Calculated properties

PBE0-D3(BJ)//ωB97X-D3(BJ) gives the homogeneous gas reaction in which Al(CH3)2Cl and SiH2Cl2 swap ligands to yield Al(CH3)Cl2 and SiH2ClCH3 (remark: not checked against measurements) an enthalpy of activation at 298 K (singlet pathway, from separated reactants) of 60.7 kJ mol⁻¹. CCSD(T)//PBE0-D3(BJ) gives the gas-phase reaction LuEt3 → LuHEt2 + C2H4 (remark: not checked against measurements; the saddle lies below the separated products) a ΔH^‡(298 K), single step of 74.7 kJ mol⁻¹. ωB97M(2)//ωB97M-V gives the gas-phase reaction BH2(iBu) → BH3 + Me2C=CH2 (remark: the same calculation in ωB97M-V missed its lab check; the saddle lies below the separated products) a ΔH^‡(298 K), single step of 62.8 kJ mol⁻¹. CCSD(T)//ωB97X-D3(BJ) predicts that the gas-phase reaction SiCl(CH3)3 + SiH3NHSiH3 → Si(CH3)3(N(SiH3)2) + HCl (second reactant: a molecular model of an imide bridge; surface modeled: silicon nitride) (remark: not checked against measurements) has an enthalpy of activation at 298 K (singlet pathway, from separated reactants) of 123.6 kJ mol⁻¹. PBE0-D3(BJ)//ωB97X-D3(BJ) gives the gas-phase abstraction WCl6 + CH3 → WCl5 + CH3Cl (remark: the same calculation in ωB97M-V missed its lab check on activation energies; strong spin-orbit coupling is left out) an enthalpy barrier at 298 K with respect to the free reactants on the doublet potential energy surface of -10.5 kJ mol⁻¹. ωB97M-V//ωB97X-D3(BJ) gives the gas-phase reaction Ru(dmbd)(CO)2 + SiH3NHSiH3 → RuH(N(SiH3)2)(dmbd)(CO)2 (second reactant: a molecular model of an imide bridge; surface modeled: silicon nitride; dmbd: 2,3-dimethylbutadiene) (remark: not checked against measurements) an enthalpy of activation at 298 K (singlet pathway, from separated reactants) of 48.5 kJ mol⁻¹. PBE0-D3(BJ) gives the gas-phase reaction MoO(OiPr)4 → MoO(OH)(OiPr)3 + propene (remark: not checked against measurements) a ΔH^‡(298 K), single step of 218.7 kJ mol⁻¹ and an activation entropy ΔS‡ at T = 298 K and p = 1 bar for a single step of 19 J/(mol K). ωB97M-V//ωB97X-D3(BJ) gives the gas-phase silylation reaction TaBr5 + SiHCl3 → Ta(SiCl3)Br4 + HBr (remark: not checked against measurements) an enthalpy of activation at 298 K (singlet pathway, from separated reactants) of 139.2 kJ mol⁻¹. PBE0-D3(BJ) gives the gas-phase reaction As(NMe2)3 + NH3 → As(NH2)(NMe2)2 + HNMe2 (remark: not checked against measurements; the barrier from the reactants' complex may be much higher) a HTS − ΣH(separated reactants) at 298 K, one step of 121.6 kJ mol⁻¹ and a S(TS) − ΣS(separated reactants) at 298 K and 1 bar, one step of -160 J/(mol K). ωB97M-V//ωB97X-D3(BJ) predicts that the gas-phase oxidative addition of N2H4 to RhCl(CO)2 to form Rh(NH2)2Cl(CO)2 (remark: this method missed its lab check on activation energies; spin-contaminated) has an enthalpy of activation at 298 K (singlet pathway, from separated reactants) of 66.5 kJ mol⁻¹. r2SCAN-D4//ωB97X-D3(BJ) predicts that the gas-phase ligand exchange Si(CH3)3(N(CH3)2) + AlH3 → SiH(CH3)3 + AlH2(N(CH3)2) (remark: not checked against measurements) has an enthalpy of activation at 298 K (singlet pathway, from separated reactants) of -27.3 kJ mol⁻¹. PW6B95-D3(BJ)//ωB97X-D3(BJ) predicts that the gas-phase abstraction Al(CH3CH(CH3)O)(CH3)2 + OH → Al(CH3CH(CH3)O)(CH2)(CH3) + H2O (remark: the same calculation in ωB97M-V missed its lab check on activation energies; the saddle lies below the separated products) has an enthalpy barrier at 298 K with respect to the free reactants on the doublet potential energy surface of -98.2 kJ mol⁻¹. ωB97M-V//PBE0-D3(BJ) gives the gas-phase reaction Si(nPr)(OMe)3 + HF → Si(nPr)F(OMe)2 + MeOH (remark: not checked against measurements; the barrier from the reactants' complex may be much higher) a HTS − ΣH(separated reactants) at 298 K, one step of 45.5 kJ mol⁻¹, an activation Gibbs energy ΔG‡ at 298 K and 1 bar for a single step, with separated reactants as the zero of energy of 95 kJ mol⁻¹, an activation Gibbs energy ΔG‡ at 500 K and 1 bar for a single step, with separated reactants as the zero of energy of 128 kJ mol⁻¹ and an activation Gibbs energy ΔG‡ at 700 K and 1 bar for a single step, with separated reactants as the zero of energy of 160 kJ mol⁻¹. RPBE//PBE0-D3(BJ) predicts that the gas-phase reaction SiH3N(C(CH3)(NCH3))(CH3) → HMe-amd + SiH2 (HMe-amd: N,N'-dimethylacetamidine) (remark: the same calculation in ωB97M-V missed its lab check on main-group barriers; the saddle lies below the separated products) has a ΔH‡_298 (single step) of 115.8 kJ mol⁻¹. r2SCAN-D4//ωB97X-D3(BJ) gives the gas-phase reaction Si(CH3)3(N(CH3)2) + SiH(OSiH3)3 → Si(CH3)3(Si(OSiH3)3) + HN(CH3)2 (second reactant: a molecular model of a hydride; surface modeled: silica) (remark: not checked against measurements) an enthalpy of activation at 298 K (singlet pathway, from separated reactants) of 181.1 kJ mol⁻¹. ωB97M-V//PBE0-D3(BJ) predicts that the gas-phase reaction SiMe3(NHiPr) → SiHMe3 + HN=CMe2 (remark: not checked against measurements) has a ΔH^‡(298 K), single step of 313.7 kJ mol⁻¹, a GTS − G_reactants at 298 K and 1 bar, single step of 319 kJ mol⁻¹, a GTS − G_reactants at 500 K and 1 bar, single step of 322 kJ mol⁻¹ and a GTS − G_reactants at 700 K and 1 bar, single step of 324 kJ mol⁻¹. PBE0-D3(BJ)//ωB97X-D3(BJ) gives CuCl + SiH3 → Cu + SiH3Cl (abstraction, gas phase) (remark: the same calculation in ωB97M-V missed its lab check on activation energies) an enthalpy barrier at 298 K with respect to the free reactants on the doublet potential energy surface of -76.5 kJ mol⁻¹. ωB97M-V//ωB97X-D3(BJ) gives the homogeneous gas reaction in which NiCl2 and Si2H6 swap ligands to yield NiHCl and SiH3SiH2Cl (remark: not checked against measurements; the saddle lies below the separated products) a ΔH‡ (298 K, triplet path, vs. separated reactants) of 36.2 kJ mol⁻¹. ωB97M-V//ωB97X-D3(BJ) gives the addition reaction MoO2Cl2 + SiH4 → Mo(SiH3O)(OH)Cl2 in the gas phase (remark: not checked against measurements) an enthalpy of activation at 298 K (singlet pathway, from separated reactants) of 177.6 kJ mol⁻¹. PBE0-D3(BJ)//ωB97X-D3(BJ) gives the gas-phase abstraction InF3 + CH3 → InF2 + CH3F (remark: the same calculation in ωB97M-V missed its lab check on activation energies) an enthalpy barrier at 298 K with respect to the free reactants on the doublet potential energy surface of 45.1 kJ mol⁻¹. CCSD(T)//PBE0-D3(BJ) predicts that the gas-phase reaction AsEt3 + H2O → AsEt2(OH) + C2H6 (remark: not checked against measurements; the barrier from the reactants' complex may be much higher) has a HTS − ΣH(separated reactants) at 298 K, one step of 271.5 kJ mol⁻¹. r2SCAN-D4//PBE0-D3(BJ) gives the gas-phase reaction SiH3CH3 → SiHCH3 + H2 (remark: the same calculation in ωB97M-V missed its lab check on main-group barriers; the saddle lies below the separated products) a ΔH‡_298 (single step) of 239.6 kJ mol⁻¹. PW6B95-D3(BJ)//ωB97X-D3(BJ) predicts that the gas-phase oxidative addition Ru(C2H5)Cp(CO) + HI → RuH(C2H5)CpI(CO) (remark: the same calculation in ωB97M-V missed its lab check on activation energies) has an enthalpy of activation at 298 K (singlet pathway, from separated reactants) of 16.6 kJ mol⁻¹. r2SCAN-D4//PBE0-D3(BJ) predicts that the gas-phase reaction SiH2(NEt2)2 + NH3 → SiH2(NH2)(NEt2) + HNEt2 (remark: not checked against measurements; the barrier from the reactants' complex may be much higher) has a HTS − ΣH(separated reactants) at 298 K, one step of 99.5 kJ mol⁻¹. CCSD(T)//ωB97X-D3(BJ) predicts that the gas-phase protolysis MoCl5 + CH3OH → Mo(CH3O)Cl4 + HCl (remark: the same calculation in ωB97M-V missed its lab check on activation energies; its basis overbinds saddles with such heavy atoms, so the barrier is probably too low) has an enthalpy barrier at 298 K with respect to the free reactants on the doublet potential energy surface of -0.3 kJ mol⁻¹. PBE0-D3(BJ)//ωB97X-D3(BJ) predicts that the gas-phase oxidative addition Rh(MeCp) + NH3 → RhH(MeCp)(NH2) (remark: the same calculation in ωB97M-V missed its lab check on activation energies) has an enthalpy of activation at 298 K (singlet pathway, from separated reactants) of 12.8 kJ mol⁻¹. PBE0-D3(BJ) predicts that the gas-phase reaction Ca(iPr-amd)2 + H2O → Ca(OH)(iPr-amd) + HiPr-amd (iPr-amd: N,N'-diisopropylacetamidinato) (remark: not checked against measurements; the saddle lies below the separated products; the reactants first form a complex; the barrier from the reactants' complex may be much higher) has a HTS − ΣH(separated reactants) at 298 K, one step of -74.4 kJ mol⁻¹ and a S(TS) − ΣS(separated reactants) at 298 K and 1 bar, one step of -174 J/(mol K). r2SCAN-D4//PBE0-D3(BJ) gives the gas-phase reaction W(OiPr)6 + H2O → W(OH)(OiPr)5 + iPrOH (remark: not checked against measurements; the barrier from the reactants' complex may be much higher) a HTS − ΣH(separated reactants) at 298 K, one step of 76.9 kJ mol⁻¹. r2SCAN-D4//PBE0-D3(BJ) gives the gas-phase reaction SiHMe(OEt)2 + HF → SiHMeF(OEt) + EtOH (remark: not checked against measurements; the barrier from the reactants' complex may be much higher) a HTS − ΣH(separated reactants) at 298 K, one step of 35.9 kJ mol⁻¹. PBE0-D3(BJ) predicts that the gas-phase reaction GeMe3Et → GeHMe3 + C2H4 (remark: not checked against measurements) has a ΔH^‡(298 K), single step of 385.4 kJ mol⁻¹ and an activation entropy ΔS‡ at T = 298 K and p = 1 bar for a single step of -7 J/(mol K). PBE0-D3(BJ) gives the gas-phase reaction SiH3Br → SiHBr + H2 (remark: the same calculation in ωB97M-V missed its lab check on main-group barriers) a ΔH‡_298 (single step) of 243.4 kJ mol⁻¹ and a one-step entropy of activation (298 K, 1 bar) of 16 J/(mol K). CCSD(T)//PBE0-D3(BJ) gives the gas-phase reaction TiH(OMe)3 → Ti(OMe)2 + MeOH (remark: not checked against measurements; the saddle lies below the separated products; the products need a change of spin) a ΔH^‡(298 K), single step of 231.6 kJ mol⁻¹.